DFT results

[rev-vdW-DF2] Co2NiAl in P4/mmm, #123: near-Fermi-level density of states (DOS, window half-width ≈ 0.2 eV) = 1.233 states/eV per atom, average Fermi velocity = 1.879 10⁵ m/s, spin polarization ratio near the Fermi energy = -70.20 %, maximum site-projected spin moment = 1.275 μB
[DFT-HSE06] NaLiZrF6 in P312, #149: calculated E_gap = 9.15 eV